L10 NiZn, relaxed using the r2SCAN functional / r2SCAN + Boltzmann transport with a constant relaxation time (remark: this method missed its lab check on Hall coefficients for a constant mean free path; so anisotropic that a polycrystal's value can lie far from the mean) / ordinary low-field Hall coefficient R_H for B ∥ a at 295 K (negative for electrons): -0.126 ×10⁻¹⁰ m³/C / ordinary weak-field Hall coefficient at 295 K with the field along the c axis (negative for electron-like carriers): 1.31 ×10⁻¹⁰ m³/C / directional mean of the ordinary Hall coefficient for ω_cτ ≪ 1 at 295 K (R_H < 0 for electrons): 0.354 ×10⁻¹⁰ m³/C
Sc2Au2Sn (space group P4/mbm), r2SCAN structure / HSE06 + Boltzmann transport with a constant relaxation time (remark: the same calculation in r2SCAN missed its lab check on Hall coefficients for a constant mean free path; so anisotropic that a polycrystal's value can lie far from the mean) / ordinary low-field Hall coefficient R_H for B ∥ a at 295 K (negative for electrons): -1.26 ×10⁻¹⁰ m³/C / ordinary weak-field Hall coefficient at 295 K with the field along the c axis (negative for electron-like carriers): 6.99 ×10⁻¹⁰ m³/C / directional mean of the ordinary Hall coefficient for ω_cτ ≪ 1 at 295 K (R_H < 0 for electrons): 1.49 ×10⁻¹⁰ m³/C
molybdenum nickel phosphide (MoNiP₂) (space group P6₃/mmc, no. 194), relaxed using the r2SCAN functional / PBEsol + Boltzmann transport with a constant relaxation time (remark: the same calculation in r2SCAN missed its lab check on Hall coefficients for a constant mean free path; the mean Hall coefficient's sign depends on the scattering that is assumed) / ordinary low-field Hall coefficient R_H for B ∥ a at 295 K (negative for electrons): 3.50 ×10⁻¹⁰ m³/C / ordinary weak-field Hall coefficient at 295 K with the field along the c axis (negative for electron-like carriers): -6.57 ×10⁻¹⁰ m³/C / directional mean of the ordinary Hall coefficient for ω_cτ ≪ 1 at 295 K (R_H < 0 for electrons): 0.145 ×10⁻¹⁰ m³/C
Laves phase Bi₂K, relaxed using the r2SCAN functional / r2SCAN + SOC + Boltzmann transport with a constant relaxation time (remark: the same calculation in r2SCAN missed its lab check on Hall coefficients for a constant mean free path; without dispersion, so weakly bound layers or chains may lie too far apart) / normal Hall coefficient at 295 K (low field, negative for n-type conduction): -1.10 ×10⁻¹⁰ m³/C
antiperovskite AlCSc₃ (space group Pm3̄m, no. 221), relaxed using the r2SCAN functional / r2SCAN + Boltzmann transport with a constant mean free path (remark: this method missed its lab check; its Fermi surface is small, so slight doping could change this greatly) / normal Hall coefficient at 295 K (low field, negative for n-type conduction): -100 ×10⁻¹⁰ m³/C
α-Al₁₁La₃, relaxed using the r2SCAN functional, a the shortest axis and c the longest / LAK + Boltzmann transport with a constant mean free path (remark: the same calculation in r2SCAN missed its lab check; the mean Hall coefficient's sign depends on the scattering that is assumed) / ordinary low-field Hall coefficient R_H for B ∥ a at 295 K (negative for electrons): -1.84 ×10⁻¹⁰ m³/C / normal Hall coefficient at 295 K (low field along b, negative for n-type conduction): -0.483 ×10⁻¹⁰ m³/C / ordinary weak-field Hall coefficient at 295 K with the field along the c axis (negative for electron-like carriers): 1.23 ×10⁻¹⁰ m³/C / directional mean of the ordinary Hall coefficient for ω_cτ ≪ 1 at 295 K (R_H < 0 for electrons): -0.362 ×10⁻¹⁰ m³/C
L12 Ir₃Zr, relaxed using the r2SCAN functional / r2SCAN + SOC + Boltzmann transport with a constant relaxation time (remark: the same calculation in r2SCAN missed its lab check on Hall coefficients for a constant mean free path) / normal Hall coefficient at 295 K (low field, negative for n-type conduction): 2.32 ×10⁻¹⁰ m³/C
La-Au-Bi compound LaAuBi₂ (space group P4/nmm, no. 129), relaxed using the r2SCAN functional / r2SCAN + Boltzmann transport with a constant mean free path (remark: this method missed its lab check; without dispersion, so weakly bound layers or chains may lie too far apart; may not be converged; the bands' parts of the mean Hall coefficient nearly cancel, so unequal scattering could change even its sign; so anisotropic that a polycrystal's value can lie far from the mean) / ordinary low-field Hall coefficient R_H for B ∥ a at 295 K (negative for electrons): -1.23 ×10⁻¹⁰ m³/C / ordinary weak-field Hall coefficient at 295 K with the field along the c axis (negative for electron-like carriers): -0.664 ×10⁻¹⁰ m³/C / directional mean of the ordinary Hall coefficient for ω_cτ ≪ 1 at 295 K (R_H < 0 for electrons): -1.04 ×10⁻¹⁰ m³/C